- Sb2SeTe2 (#62), substitutional bismuth impurity at the selenium site, 1 out of 8: PBEsol mean distance from the doped site to its 2 nearest neighbours 2.980 Å, change in volume per atom -1.786 %
- NbNiGe (Pnma), (100) surface, 9.4 Å film: PBEsol+DMFT largest lasting moment of a d shell in the paramagnet 0.302 μB, largest instantaneous moment of a d shell 1.814 μB, mass enhancement of the quasiparticles 1.244
- SnSi10C (Pm), neutral C vacancy, 48-atom cell: SOGGA11-X largest spin moment on one atom 0.008 μB
- CaCu2AsSb (#156): HSE06 density of states within about 0.4 eV of the Fermi level 0.358 states/eV per atom